Computed values

r²SCAN gives TaNiB3 [Cmcm] a permittivity at 633 nm (ε1) of 4.1 and a permittivity at 633 nm (ε2) of 22.
r2SCAN+U predicts that KLi₆O₆W [No. 166] has a hole mass (in the ab plane) of 13 m_e and a hole mass (along c) of 23 m_e.
r2SCAN+rVV10 predicts that Cl₄NpO₂Rb₂ [No. 12] has a volume of 25 Å³/atom.
r²SCAN gives Ge₂Pd₇Zr [No. 139] a nearest neighbours (Pd–Ge) of 2.50 Å, a nearest neighbours (Pd–Pd) of 2.84 Å and a nearest neighbours (Zr–Pd) of 2.84 Å.